| Formula | Space group | System | Functional | Remark | Result |
|---|---|---|---|---|---|
| cubic CuMg<sub>2</sub> | Fm-3m, cubic | - | EAM (force field) | - | VRH shear modulus G 2.71 GPa; Young's modulus (Voigt–Reuss–Hill average) 7.92 GPa; elastic tensor component C<sub>11</sub> 46.41 GPa; elastic tensor component C<sub>12</sub> 29.91 GPa; elastic tensor component C<sub>44</sub> 0.99 GPa; Hill-averaged Poisson ratio 0.463 |
| trigonal SnNbHfS<sub>6</sub> | P-31c, trigonal | - | MACE-MPA-0 (machine-learned potential) | doubtful: it includes the strain energy of another functional's geometry | energy relative to the P312 ordering -2.429 meV per atom |
| tetragonal Co<sub>8</sub>Fe | I4/mmm, tetragonal | -1.6% [100] uniaxial strain | DFT (PBEsol) | - | V/N 10.4 Å³ per atom |
| tetragonal HfZrPt2AlBi | I-4, #82 | -1% [001] uniaxial strain | r2SCAN meta-GGA | - | hole effective mass m<sub>h</sub>* harmonically averaged over directions 0.676 m₀; elastic strain energy 0.998 meV per atom; applied uniaxial stress (σ > 0 for tension) -1.501 GPa |
| monoclinic Hg<sub>5</sub>Mg<sub>2</sub>S<sub>5</sub>Se<sub>2</sub> | Cm, monoclinic | - | PET-OMat-S (machine-learned potential) | - | formation energy -0.49 eV/atom |
| tetragonal AuCuRb<sub>2</sub>C<sub>4</sub> | P4/mmm, tetragonal | - | PBEsol+D3(BJ)+SOC | - | calculated E<sub>g</sub>^dir 1.783 eV |
| Hf2CSe | P63/mmc | - | DFT-LDA | - | formation energy -1.30 eV/atom |
| W2FeB2 | P4/mbm | +1% uniaxial strain along [001] | PBEsol+DMFT | - | maximum PM-phase persistent d-shell moment 1.359 Bohr magnetons; largest unscreened (instantaneous) d-shell local moment 2.061 Bohr magnetons |